Computed values

CF3 adsorbed on α-cristobalite SiO2(101) with 4.9 single silanols per nm², coverage 0.61 per nm², reacted: split into CHOF2 (with OH from the surface, unbound) and F (on Si), 1 C-F bond opened; r²SCAN+rVV10 (remark: this method missed its lab check; other products may be lower); reactive adsorption energy from the gas (negative if exothermic) -1.11 eV
acetic acid adsorbed on Si(111), with one H on each top Si atom, coverage 0.87 per nm², reacted: C2H5O2 (with H from the surface, on Si); r²SCAN+rVV10 (remark: not checked against measurements; other products may be lower); reactive adsorption energy from the gas (negative if exothermic) -1.03 eV